a learned potential, on a structure that the potential relaxed and DFT didn't gives Hf7TaN11 (Cm) a MLIP-relaxed volume (no DFT relaxation) of 14.49 Å³ per atom, an energy of formation ΔEf from a machine-learned interatomic potential at the geometry optimized with that potential rather than DFT of -1.537 eV per atom and a MLIP energy above competing phases (MLIP-relaxed structure, no DFT relaxation) of 150 meV per atom.
DFT-r2SCAN gives Ni13Pd4PtIn6N4 (Pmm2) an atomic volume of 12.6 Å³ per atom.
r2SCAN+rVV10 gives β-AgI a K0 of 32 GPa. Experiment gives it a bulk modulus of 24 GPa (β).
r2SCAN+rVV10 gives EuIn14SiTe8Se16 (P1) (remark: the magnetic order is undecided) a magnetic moment of 0.17 μB per atom.
DFT-r2SCAN predicts that Sr4As2O (I4/mmm) has an E_f of -1.85 eV per atom.
DFT-r2SCAN gives LaNd3Ga4O12 (Pm) a G of 90 GPa and an elastic modulus of 232 GPa.
r2SCAN+rVV10 predicts that ordered Rb0.5K0.5Sn (I41/acd) has an atomic volume of 39.3 Å³ per atom.
DFT-r2SCAN predicts that the (0001) surface of LaAl3C3 (P63mc) (remark: may be polar) has an E_surf of 1.60 J m-2.
r2SCAN+rVV10 predicts that Cs2RbBi2Ta3O12 (Cm) has a calculated lowest direct bandgap of 3.43 eV.
DFT-r2SCAN predicts that CaSc2O4 (Fd-3m) has a calculated lowest direct bandgap of 4.55 eV.
r2SCAN+rVV10 predicts that CaAgSF (Ibam) has an atomic volume of 17.0 Å³ per atom.
DFT-r2SCAN gives CsBiWO6 (Pnma) a K0 of 95 GPa.
DFT-r2SCAN predicts that Na6Bi2O(10-14) (R-3) (remark: on (10−14), next to Na and O) has a DFT-r2SCAN energy of side-by-side H2 dissociation products of -0.56 eV.
DFT-r2SCAN predicts that Pt4P (R-3m) has a magnetic moment of 0.00 μB per atom.
DFT-HSE06 predicts that Li2Ag8Be5Ge4SiS20 (C2) has a calculated band-gap energy (incl. SOC) of 3.00 eV, a ρ of 4.01 g/cm³ and an energy relative to competing phases of 2 meV per atom.
DFT-r2SCAN predicts that Pd4Ag3Hg (Cmcm) has a ρ of 12.05 g/cm³, an energy relative to competing phases of 22 meV per atom, a cohesion energy of 3.29 eV per atom and a N(EF) of 0.39 per eV per atom.
r2SCAN+rVV10 predicts that ZnSe has an E_f of -0.83 eV per atom. Experiment gives it a formation enthalpy of -163 kJ/mol (stilleite).
DFT-r2SCAN predicts that NiRu7B16 (Imm2) has a G of 170 GPa and an elastic modulus of 425 GPa.
r2SCAN+U+rVV10 predicts that the (101) surface of Cu(NO3)2 (Fdd2) (remark: perhaps lowered by a distortion) has an E_surf of 0.35 J m-2.
DFT-r2SCAN gives Fe2Pt5 (C2/c) a maximum local magnetic moment of 3.44 μB, a Js of 0.96 T, an unsigned degree of spin polarisation at EF of 57 % and an energy of the lowest non-ferromagnetic order relative to the ferromagnetic state of 52 meV per magnetic atom.
DFT-r2SCAN predicts that ZrAsP(001) (P4/nmm) has a work function of 5.54 eV.
DFT-r2SCAN gives ScAg3Hg2 (P4/mmm) (remark: the magnetic order is undecided) a maximum local magnetic moment of 0.27 μB, a Js of 0.00 T, an unsigned degree of spin polarisation at EF of 0.00 % and an energy of the lowest non-ferromagnetic order relative to the ferromagnetic state of -4 meV per magnetic atom.
r2SCAN+rVV10 gives the (001) surface of SrO2 (I4/mmm) an E_surf of 0.47 J m-2.
DFT-r2SCAN predicts that TiHg2(107) (I4/mmm) has a work function of 4.09 eV.
DFT-HSE06 predicts that CaCdO2 (I41/amd) has a magnetic moment of 0.00 μB per atom.
DFT-r2SCAN gives Rb4Sc14Se14S7 (R3) an E_f of -1.99 eV per atom.
DFT-PBEsol predicts that Ba3Bi2O8 (R-3m) has a G of 14 GPa and an elastic modulus of 38 GPa.
DFT-r2SCAN predicts that AuScW2N4(10-14) (R-3m) has an E_surf of 1.85 J m-2.
DFT-r2SCAN gives Li2Ca2ZnGeAs4 (C2/m) an atomic volume of 21.1 Å³ per atom.
r2SCAN+rVV10 gives the (100) surface of LiBaAl3N4 (P-1) an E_surf of 1.27 J m-2.
DFT-r2SCAN predicts that Ta5Ge6 (P-1) (spin-unpolarized) has an E_f of -0.10 eV per atom.
DFT-r2SCAN gives the (021) surface of PbCu2O2 (C2/c) an E_surf of 0.63 J m-2.